Calculated properties

SiCl$_2$(ads) on TiSi(210) (Si-term., b < c < a) by rev-vdW-DF2 (remark: this method missed its lab check) → E$_{ads}$ (negative if bound) -2.48 eV, reaction energy to form it from the gases HCl, SiH$_4$ and H$_2$ -2.67 eV
atomic O adsorbed on Ru(0001), with a quarter layer of O in hcp hollows (2×2), coverage 0.99 per nm² by RPA@PBEsol//r²SCAN+rVV10 (remark: not checked against measurements; a bond of the surface opens) → adsorption energy E$_{ads}$ (negative = exothermic) -4.73 eV